{"compound": "rhombohedral FePd2Al4 intermetallic", "space_group": "R-3m", "method": "DFT-r2SCAN", "mass density [g/cm^3]": 6.03, "crystal binding energy relative to isolated atoms [eV per atom]": 4.50, "D(EF) [per eV per atom]": 0.335}
{"compound": "triclinic lanthanum bismuth zinc oxide LaBiZnO4", "space_group": "P-1", "method": "r2SCAN+rVV10", "E_f [eV per atom]": -2.14}
{"compound": "HgSe", "space_group": "Pnma", "system": "(001) surface", "method": "r2SCAN+rVV10", "surface energy [J m-2]": 0.36}
{"compound": "tetragonal nickel thorium nitride NiTh4N4", "space_group": "I4/mmm", "system": "(110)-oriented surface, without spin polarization", "method": "DFT-r2SCAN", "E_vac − EF [eV]": 2.36}